First-principles data

## MoSSe bilayer sliding from AbA BcB to AbA CaC stacking, lower layer S-Mo-Se and upper layer Se-Mo-S from the bottom, biaxial strain ε = -2%, site order: bottom to top, uppercase = anion
DFT-LDA results
remark: the same calculation in r2SCAN+rVV10 missed its lab check
shear soliton width (Frenkel-Kontorova model): 4.15 nm